DFT results

Q: What does LAK on r2SCAN geometries give for an O atom (neighbours Ga at 1.91 Å (which has 5 O), Ga at 1.97 Å (5 O), Ga at 1.97 Å (6 O); 2.43 Å from the defect) at interstitial H (charge -1; as H on metal; nearest metals Zn at 1.6 Å, Ga at 1.8 Å, Ga at 2.6 Å, Ga at 3.2 Å and In at 3.2 Å) in a-In–Ga–Zn–O with cation ratio In:Ga:Zn = 1:2:1 (remark: such values missed their lab check; a learned potential made the glass; usually not the lowest form at this charge; includes a lasting rearrangement of the glass)?
A: The electric quadrupole coupling constant C_Q of the O-17 nucleus is 4.30 MHz and the EFG asymmetry parameter η is 0.26.

Q: What does LAK on r2SCAN geometries give for an O atom (bonded to 2 In and 2 Zn at 1.97 to 2.20 Å) in a-In–Ga–Zn–O with cation ratio In:Ga:Zn = 5:1:3 (defect-free, quenched sample 6) (remark: such values missed their lab check; a learned potential made the glass)?
A: The electric quadrupole coupling constant C_Q of the O-17 nucleus is 1.92 MHz.